Calculated properties

Q: What does r2SCAN+rVV10 give for the reaction Al-N + H2S → Al-SH + H-N of one molecule with one Al-N bond in non-crystalline AlN (at one 1.81 Å bond picked for a low transition state and for a low product, with the attacked Al bonded to 4 N, and the leaving N to 4 Al at angles of 86°, 109° and 126° to the bond, at the transition state) (remark: a learned potential made the glass; other bonds change too; the attacked bond doesn't fully break)?
A: The imaginary frequency ν‡ with the rest of the glass network frozen is 712 cm-1, the r(Al_attacked–N_leaving) is 1.81 Å, the distance between the attacked Al and the S of the molecule is 2.46 Å, the S(molecule)–H(transferred) distance is 1.48 Å and the r(leaving N···transferred H) is 1.65 Å.

Task: estimate the r2SCAN+rVV10 result for Ho-doped polar orthorhombic HfO2 (Pca2₁) with Ho on 12.5% of cation sites and charge-compensating vacancies on 3.12% of O sites (mechanically free, single SQS configuration Hf28Ho4O62, uniform polarization flip, spacer layers turn polar and polar layers turn into spacers) (remark: not checked against measurements).
Answer: ferroelectric switching barrier 50.3 meV per formula unit, energy difference between the reversed and initial states at fixed dopant positions 41.1 meV per formula unit and spontaneous polarization P_s (half the switched charge along c) 43.5 μC cm⁻²

Q: What does PBEsol ΔSCF on r2SCAN+rVV10 geometries give for a C atom (bonded to 3 H and C) of intact adsorbed EtSH on ZnO(10-10) (wurtzite, clean surface) (adsorbed at a surface density of 0.75 × 10¹⁴ per cm²) (remark: its lab check passed, but had no case like this; at best metastable, as a reacted form is lower)?
A: The E_B(C 1s) (adsorbate-free surface E_vac = 0, calibrated to one experimental line) is 290.62 eV.

Q: What does PBE0-D3(BJ)//ωB97X-D3(BJ) give for the gas-phase protolysis WOCl4 + PH3 → WO(PH2)Cl3 + HCl (remark: the same calculation in ωB97M-V missed its lab check on transition metals' reaction enthalpies)?
A: The enthalpy change from reactants to products at 298 K is 50.9 kJ/mol.

Q: What does harmonic transition-state theory on rev-vdW-DF2 give for the elementary step cyclo[C(CHC)CHCHCHCH]_ads → cyclo[C(CHC)CCHCHCH]_ads + H_ads at the Al-terminated Ni2Al3(10-11) surface (remark: this method missed its lab check on barriers)?
A: The log10 of the forward rate constant in s⁻¹ at 200 °C is 0.0, the log10 of the forward rate constant in s⁻¹ at 300 °C is 2.4, the log10 of the forward rate constant in s⁻¹ at 400 °C is 4.0 and the log10 k_b (s⁻¹ per site, unit coverages) at 300 °C is 3.2.

Task: estimate the ωB97M-V//ωB97X-D3(BJ) result for the gas-phase abstraction Rh(EtCp)(chd) + CH3 → Rh(cyclo[CH2CHCHCHCHCH])(EtCp) + CH4 (chd: 1,3-cyclohexadiene).
Answer: Eckart tunnelling factor κ at 100 °C for the highest TS 4.1, Eckart tunnelling factor κ at 200 °C for the highest TS 2.3, Eckart tunnelling factor κ at 300 °C for the highest TS 1.8 and Eckart tunnelling factor κ at 400 °C for the highest TS 1.5

Q: What does harmonic transition-state theory on optB88-vdW//rev-vdW-DF2 give for the reaction AlH(CH3)2* → Al(CH3)2* + H* on Al-terminated γ-TiAl(110) precovered with 8.8 Cl per nm² (supercell area of 1.37 nm²) (remark: the same calculation in rev-vdW-DF2 missed its lab check on clean surfaces' barriers; the layer has a lower arrangement that the search missed; the surface itself rearranges; counts from the reactant's rearranged layer; the top may be too high, as its layer is in a higher form than the reactant's; the search may have missed a lower arrangement of the layer; may include a further rebuilding of the surface; the layer is metastable; any barrier to entering the layer is left out)?
A: The base-10 logarithm of the reaction probability per incident gas molecule at 300 °C, if not blocked by the layer is 0.0.

Q: What does RPA@PBEsol//r2SCAN+rVV10 give for the reaction O(surface) + H2S(g) → S(surface) + H2O(g) on initially bare α-MoO3(010), after replacing 7.0 O per nm² by S (1.29 nm² cell) (remark: not checked against measurements; the slab may be too thin)?
A: The mean reaction energy between zero coverage and this coverage is -0.22 eV.